With MS-B86bl, we obtain for Ga4NSbPAs in I-4 a mixing energy relative to Ga4NP2As and Ga4NSb2As in the I-42m structure of 15.16 meV atom⁻¹.